Calculated properties

the reaction CH3OH* → CH2OH* + H* on Ru(0001) precovered with 1.3 hfac per nm², 1.59 nm² cell, hfac: hexafluoroacetylacetonate / optB88-vdW//rev-vdW-DF2 (remark: the same calculation in rev-vdW-DF2 missed its lab check on clean surfaces' barriers; any barrier to entering the layer is left out) / TS energy vs. gas-phase reactant: -0.36 eV
N2H4(ad) → 2 NH2(ad) on Ir(211) (CH2CHCH2 precoverage: 1.8 nm⁻²), A = 1.09 nm² / RPBE//rev-vdW-DF2 (remark: any barrier to entering the layer is left out) / TS energy vs. gas-phase reactant: -0.41 eV
reaction MoCp2Cl2* → MoCpCl2* + (Cp)* on Mo(110) precovered with 9.1 NH per nm², A = 1.75 nm² / optB88-vdW//rev-vdW-DF2 (remark: the same calculation in rev-vdW-DF2 missed its lab check on clean surfaces' barriers; the layer has a lower arrangement that the search missed; the layer rearranges into a higher form than its reference, and a lower one may exist; any barrier to entering the layer is left out; only an estimate, as no saddle converged) / TS energy vs. gas-phase reactant: -0.77 eV